| crystal | case | method | remark | result |
|---|---|---|---|---|
| reaction Ru(acac)3(g) + 33/17 BH3(g) → Ru(s) + 33/17 BH2OC(CH3)(CHC(CH3)(O))(g) + 15/17 CH3CHO(g) + 1.456 C2H4(g) + 0.6176 CO2(g) | acac: acetylacetonate | optB88-vdW//rev-vdW-DF2 | this method missed its lab check, putting depositions too far uphill | electronic energy of reaction -2.95 eV; reaction free energy ΔG(T = 200 °C, pi = 1 bar for each gas) -4.47 eV; reaction free energy ΔG(T = 300 °C, pi = 1 bar for each gas) -4.79 eV; reaction free energy ΔG(T = 400 °C, pi = 1 bar for each gas) -5.10 eV |
| amorphous HfO2 film surface with an areal OH density of 6.7/nm² | (cyclopentadienyl)tris(dimethylamido)hafnium adsorbed on a full inhibitor layer of methanethiol (bound by MeSH + OH* → CH3S* + H2O; 3.3 per nm²), less one molecule per cell,, 1.19 nm² supercell | transition-state theory on r2SCAN+rVV10 | not checked against measurements; one patch of a glass that a learned potential made; with estimated vibrations | Arrhenius desorption activation energy of the intact molecule at 250 °C 1.12 eV; log10 of the prefactor of molecular desorption in s⁻¹ at 250 °C 19.1; log10 k_des (k_des in s⁻¹) for desorption of the intact molecule at 150 °C 5.7; log10 k_des (k_des in s⁻¹) for desorption of the intact molecule at 250 °C 8.3; log10 k_des (k_des in s⁻¹) for desorption of the intact molecule at 350 °C 10.0 |
| reaction of [TeO(OH)2(H2O)2] with HF in water to give [TeF(OH)3(H2O)] and H2O | - | r2SCAN-D4/SMD//B3LYP-D4 with 12 explicit outer waters | not checked against measurements, and ωB97M-V/SMD's mean absolute error on binding constants is 1.8 log units | logarithmic equilibrium constant log K at 25 °C 1.3 |
| ionizing electron–Sn(SiH3)4 collision producing Sn(SiH3)3 + SiH3⁺ + 2e in the gas phase | - | ωB97M-V//ωB97X-D3(BJ) | not checked against measurements | thermochemical onset at 0 K 10.73 eV |